First-principles data

compound; symmetry; method; remark; result
orthorhombic LaCu5Si3; Cmcm, No. 63; r2SCAN; -; "Wulff shape elongation 1.05; Wulff shape flatness 1.01; surface area fraction of the dominant form on the equilibrium crystal shape 22 %; mean specific surface energy of the Wulff polyhedron 1.385 J/m2; formation energy E_f of 5 nm NPs -0.186 eV per atom; Wulff crystal sphericity 0.96"
orthorhombic Fe2Co3Al; Cmmm, No. 65; r2SCAN; -; "Wulff shape elongation 1.01; Wulff shape flatness 1.05; mean specific surface energy of the Wulff polyhedron 2.64 J/m2; formation energy E_f of 5 nm NPs -0.082 eV per atom; Wulff crystal sphericity 0.94"
Cs2NaCrF6; R-3m; r2SCAN+U; -; "Wulff shape elongation 1.47; Wulff shape flatness 1; surface area fraction of the dominant form on the equilibrium crystal shape 84 %; mean specific surface energy of the Wulff polyhedron 0.33 J/m2; formation energy E_f of 5 nm NPs -3.087 eV per atom"
orthorhombic Ca2SiSe4; Pnma, No. 62; r2SCAN+rVV10; -; "Wulff shape elongation 1.14; Wulff shape flatness 1.07; surface area fraction of the dominant form on the equilibrium crystal shape 30 %; mean specific surface energy of the Wulff polyhedron 0.59 J/m2; formation energy E_f of 5 nm NPs -1.411 eV per atom; Wulff crystal sphericity 0.937"
monoclinic Fe5Co4Ge; C2/m, No. 12; r2SCAN; -; "Wulff shape elongation 1.02; Wulff shape flatness 1.05; mean specific surface energy of the Wulff polyhedron 2.45 J/m2; formation energy E_f of 5 nm NPs 0.046 eV per atom; Wulff crystal sphericity 0.96"
AgPd2Se3; P-3m1; r2SCAN+rVV10; with most of the surface rearranged; "Wulff shape elongation 1; Wulff shape flatness 1.81; surface area fraction of the dominant form on the equilibrium crystal shape 35 %; mean specific surface energy of the Wulff polyhedron 0.76 J/m2; formation energy E_f of 5 nm NPs -0.185 eV per atom; Wulff crystal sphericity 0.90"
tetragonal KAg2PS4; I-42m, No. 121; r2SCAN+rVV10; -; "Wulff shape elongation 1; Wulff shape flatness 1.02; surface area fraction of the dominant form on the equilibrium crystal shape 47 %; mean specific surface energy of the Wulff polyhedron 0.37 J/m2; formation energy E_f of 5 nm NPs -0.525 eV per atom; Wulff crystal sphericity 0.90"
monoclinic Zr4C3; C2/m, No. 12; r2SCAN; -; "Wulff shape elongation 1.16; Wulff shape flatness 1.41; surface area fraction of the dominant form on the equilibrium crystal shape 31 %; mean specific surface energy of the Wulff polyhedron 1.90 J/m2; formation energy E_f of 5 nm NPs -0.574 eV per atom; Wulff crystal sphericity 0.88"
cubic In3GaSb4; P-43m, No. 215; r2SCAN+rVV10; -; "Wulff shape elongation 1; Wulff shape flatness 1; surface area fraction of the dominant form on the equilibrium crystal shape 85 %; mean specific surface energy of the Wulff polyhedron 0.583 J/m2; formation energy E_f of 5 nm NPs -0.035 eV per atom; Wulff crystal sphericity 0.93"
orthorhombic NbV2C; Cmcm, No. 63; r2SCAN; -; "Wulff shape elongation 1.01; Wulff shape flatness 1.11; surface area fraction of the dominant form on the equilibrium crystal shape 18 %; mean specific surface energy of the Wulff polyhedron 3.03 J/m2; formation energy E_f of 5 nm NPs -0.144 eV per atom; Wulff crystal sphericity 0.97"
monoclinic Y5Mo2O12; C2/m, No. 12; r2SCAN; -; "Wulff shape elongation 1.29; Wulff shape flatness 1.21; surface area fraction of the dominant form on the equilibrium crystal shape 52 %; mean specific surface energy of the Wulff polyhedron 1.218 J/m2; formation energy E_f of 5 nm NPs -3.216 eV per atom; Wulff crystal sphericity 0.89"
tetragonal Zr2AgCd; P4mm, No. 99; r2SCAN; -; "Wulff shape elongation 1; Wulff shape flatness 1.4; surface area fraction of the dominant form on the equilibrium crystal shape 32 %; mean specific surface energy of the Wulff polyhedron 1.395 J/m2; formation energy E_f of 5 nm NPs 0.113 eV per atom; Wulff crystal sphericity 0.93"
hexagonal RhTa3S6; P6322, No. 182; r2SCAN+rVV10; with most of the surface rearranged; "Wulff shape elongation 1; Wulff shape flatness 1.51; surface area fraction of the dominant form on the equilibrium crystal shape 40 %; mean specific surface energy of the Wulff polyhedron 1.26 J/m2; formation energy E_f of 5 nm NPs -0.990 eV per atom; Wulff crystal sphericity 0.92"
stannite Cu2ZnSiTe4; -; r2SCAN+rVV10; -; "Wulff shape elongation 1; Wulff shape flatness 1.07; surface area fraction of the dominant form on the equilibrium crystal shape 41 %; mean specific surface energy of the Wulff polyhedron 0.548 J/m2; formation energy E_f of 5 nm NPs -0.093 eV per atom; Wulff crystal sphericity 0.95"
Ti4N3; R-3m; r2SCAN; -; "Wulff shape elongation 1.07; Wulff shape flatness 1; surface area fraction of the dominant form on the equilibrium crystal shape 88 %; mean specific surface energy of the Wulff polyhedron 1.77 J/m2; formation energy E_f of 5 nm NPs -1.576 eV per atom; Wulff crystal sphericity 0.82"
Ta13Sn3; Amm2; r2SCAN; -; "Wulff shape elongation 1.09; Wulff shape flatness 1.055; surface area fraction of the dominant form on the equilibrium crystal shape 37 %; mean specific surface energy of the Wulff polyhedron 2.02 J/m2; formation energy E_f of 5 nm NPs 0.304 eV per atom; Wulff crystal sphericity 0.93"
tetragonal HfTaSi; I4/mmm, No. 139; r2SCAN; -; "Wulff shape elongation 1; Wulff shape flatness 1.06; mean specific surface energy of the Wulff polyhedron 2.295 J/m2; formation energy E_f of 5 nm NPs -0.377 eV per atom; Wulff crystal sphericity 0.93"
orthorhombic NaNpO4; Cmmm, No. 65; r2SCAN; -; "Wulff shape elongation 1.14; Wulff shape flatness 1.98; surface area fraction of the dominant form on the equilibrium crystal shape 47 %; mean specific surface energy of the Wulff polyhedron 0.356 J/m2; formation energy E_f of 5 nm NPs -2.493 eV per atom; Wulff crystal sphericity 0.83"
G-phase Mg6Ni16Si7; -; r2SCAN+rVV10; -; "Wulff shape elongation 1; Wulff shape flatness 1; mean specific surface energy of the Wulff polyhedron 2.19 J/m2; formation energy E_f of 5 nm NPs -0.330 eV per atom; Wulff crystal sphericity 0.97"
orthorhombic La4NiO8; Cmmm, No. 65; r2SCAN+U; -; "Wulff shape elongation 1.06; Wulff shape flatness 1.041; surface area fraction of the dominant form on the equilibrium crystal shape 35 %; mean specific surface energy of the Wulff polyhedron 0.91 J/m2; formation energy E_f of 5 nm NPs -2.969 eV per atom; Wulff crystal sphericity 0.93"
RbAs; P212121; r2SCAN+rVV10; -; "Wulff shape elongation 1.71; Wulff shape flatness 1; mean specific surface energy of the Wulff polyhedron 0.32 J/m2; formation energy E_f of 5 nm NPs -0.484 eV per atom"
SrLaO; C2/m; r2SCAN+rVV10; -; "Wulff shape elongation 1.06; Wulff shape flatness 1.353; surface area fraction of the dominant form on the equilibrium crystal shape 23 %; mean specific surface energy of the Wulff polyhedron 0.53 J/m2; formation energy E_f of 5 nm NPs -1.868 eV per atom; Wulff crystal sphericity 0.91"
Zr9C2N4; P-3c1; r2SCAN; -; "Wulff shape elongation 1; Wulff shape flatness 1.01; mean specific surface energy of the Wulff polyhedron 1.953 J/m2; formation energy E_f of 5 nm NPs -1.067 eV per atom; Wulff crystal sphericity 0.96"
tetragonal ZrVSi; P4/nmm, No. 129; r2SCAN; -; "Wulff shape elongation 1; Wulff shape flatness 1.06; mean specific surface energy of the Wulff polyhedron 2.298 J/m2; formation energy E_f of 5 nm NPs -0.514 eV per atom; Wulff crystal sphericity 0.95"
orthorhombic Nb7B6C3; Cmmm, No. 65; r2SCAN; -; "Wulff shape elongation 1.04; Wulff shape flatness 1.11; mean specific surface energy of the Wulff polyhedron 2.125 J/m2; formation energy E_f of 5 nm NPs -0.572 eV per atom; Wulff crystal sphericity 0.85"
tetragonal FeCo8; I4/mmm, No. 139; r2SCAN; -; "Wulff shape elongation 1.04; Wulff shape flatness 1; surface area fraction of the dominant form on the equilibrium crystal shape 43 %; mean specific surface energy of the Wulff polyhedron 2.53 J/m2; formation energy E_f of 5 nm NPs 0.211 eV per atom; Wulff crystal sphericity 0.96"
monoclinic Pd6AuZn; C2/m, No. 12; r2SCAN; -; "Wulff shape elongation 1; Wulff shape flatness 1; mean specific surface energy of the Wulff polyhedron 1.46 J/m2; formation energy E_f of 5 nm NPs -0.031 eV per atom; Wulff crystal sphericity 0.92"
orthorhombic Th5AsSe4; Immm, No. 71; r2SCAN+rVV10; -; "Wulff shape elongation 1.01; Wulff shape flatness 1.001; mean specific surface energy of the Wulff polyhedron 0.88 J/m2; formation energy E_f of 5 nm NPs -1.511 eV per atom; Wulff crystal sphericity 0.81"
InVO2; C2/m; r2SCAN; -; "Wulff shape elongation 1.13; Wulff shape flatness 1.53; surface area fraction of the dominant form on the equilibrium crystal shape 27 %; mean specific surface energy of the Wulff polyhedron 0.66 J/m2; formation energy E_f of 5 nm NPs -1.923 eV per atom; Wulff crystal sphericity 0.89"
Sr2NiTaO6; I4/m; r2SCAN; -; "Wulff shape elongation 1; Wulff shape flatness 1.012; surface area fraction of the dominant form on the equilibrium crystal shape 31 %; mean specific surface energy of the Wulff polyhedron 1.22 J/m2; formation energy E_f of 5 nm NPs -2.636 eV per atom; Wulff crystal sphericity 0.96"
orthorhombic Y4IrGa3; Pmm2, No. 25; r2SCAN; -; "Wulff shape elongation 1.06; Wulff shape flatness 1.24; surface area fraction of the dominant form on the equilibrium crystal shape 46 %; mean specific surface energy of the Wulff polyhedron 1.10 J/m2; formation energy E_f of 5 nm NPs -0.562 eV per atom; Wulff crystal sphericity 0.90"
rhombohedral Na4F3; R-3m, No. 166; r2SCAN; -; "Wulff shape elongation 1.07; Wulff shape flatness 1; mean specific surface energy of the Wulff polyhedron 0.28 J/m2; formation energy E_f of 5 nm NPs -2.442 eV per atom; Wulff crystal sphericity 0.826"